At the PBEsol on r²SCAN geometries level, an extra La atom in amorphous Na2Si2O5 (Fermi level at mid-gap) (remark: not checked against measurements; a learned potential made the glass) shows a charge state with the lowest formation energy of 3 e.
According to HSE06 on r²SCAN geometries, Si-site Cr at the Si-core 90° partial (Shockley type, basal plane) in silicon carbide [P63mc, no. 186] (4H polytype, Burgers vector 1/3⟨1-100⟩, line along ⟨11-20⟩, glide plane (0001), core structure: glide set, with the double-period reconstruction, one defect per 12.3 Å of line) (remark: not checked against measurements) has a thermodynamically stable defect charge state at the core, midgap Fermi level of 0.00 e, an equilibrium charge state q in the bulk for E_F = E_VBM + E_g/2 of 0.00 e, a core-site defect level (+1/0) above bulk E_v of 1.47 eV, a core-site defect level (0/-1) above bulk E_v of 1.65 eV, a +1/0 charge-state transition energy in the bulk crystal, away from the dislocation, referenced to the bulk valence band edge of 0.01 eV and a 0/-1 charge-state transition energy in the bulk crystal, away from the dislocation, referenced to the bulk valence band edge of 2.36 eV.
At the HSE06 on r²SCAN geometries level, Be_In at the In core of the perfect 60° dislocation in indium phosphide [F-43m, no. 216] (Burgers vector 1/2⟨110⟩, line along ⟨110⟩, glide plane (111), core structure: glide set, with a 5/7 ring and a single period, one defect per 16.7 Å of line) (remark: not checked against measurements) shows a thermodynamically stable defect charge state at the core, midgap Fermi level of -1 e and an equilibrium charge state q in the bulk for E_F = E_VBM + E_g/2 of -1 e.
According to HSE06 on r²SCAN geometries, Ni replacing Ga at a full screw dislocation in gallium arsenide [F-43m, no. 216] (Burgers vector 1/2⟨110⟩, line along ⟨110⟩, core structure: glide set, reconstructed with a double period, one defect per 16.0 Å of line) (remark: not checked against measurements) has a thermodynamically stable defect charge state at the core, midgap Fermi level of -1 e, an equilibrium charge state q in the bulk for E_F = E_VBM + E_g/2 of -1 e, a core-site defect level (+1/-1) above bulk E_v of 0.41 eV, a core-site defect level (-1/-2) above bulk E_v of 1.06 eV, a 0/-1 charge-state transition energy in the bulk crystal, away from the dislocation, referenced to the bulk valence band edge of 0.11 eV and a -1/-2 charge-state transition energy in the bulk crystal, away from the dislocation, referenced to the bulk valence band edge of 1.26 eV.